crystal, symmetry, method, ΔEf [eV atom⁻¹]
Pt15RuSe16, Fmmm, DFT (r2SCAN), -0.33
ordered InAs0.25P0.75, P-43m, DFT (r2SCAN), -0.38
Ba2MoO5, Pnma, r2SCAN+rVV10, -2.88
palmierite-type Ba3Nb2O8, -, hybrid DFT (HSE06), -3.00
Rh13Pt3, Amm2, DFT (r2SCAN), -0.01
ScWO4, P2/c, r2SCAN+U, -2.88
Zr4BN3, R-3m, r2SCAN+rVV10, -1.66
Ba4P2O, Cmce, r2SCAN+rVV10, -1.72
Nb4InC3, P63/mmc, DFT (r2SCAN), -0.63
CsNb6Te8, P-3, r2SCAN+rVV10, -0.65
Sc4Ti3O12, P-1, DFT (r2SCAN), -3.60
CdMo6Se8, R-3, DFT (r2SCAN), -0.59
K4Nb2O7, C2/m, r2SCAN0, -2.49
Cd2OTe, I-42d, hybrid DFT (HSE06), -0.70
Sb2O(SO4)2, P41212, DFT-PBEsol, -1.40
ordered KTe0.5S1.5, P21/c, r2SCAN+rVV10, -0.89